Calculated properties

r²SCAN+rVV10 run on monoclinic Na2LiAlF6 (space group P2_1/c, No. 14) finished: elongation of the equilibrium shape = 1, flatness of the equilibrium shape = 1, share of the equilibrium shape on its main form of face = 22 %, mean surface energy of the equilibrium shape = 0.72 J/m², formation energy of a 5 nm particle = -3.414 eV per atom, sphericity of the equilibrium shape = 0.954
r2SCAN meta-GGA run on orthorhombic Y2Si3 (space group Imm2, No. 44) (remark: with most of the surface rearranged) finished: elongation of the equilibrium shape = 1.05, flatness of the equilibrium shape = 1.1, share of the equilibrium shape on its main form of face = 33 %, mean surface energy of the equilibrium shape = 0.91 J/m², formation energy of a 5 nm particle = -0.514 eV per atom, sphericity of the equilibrium shape = 0.93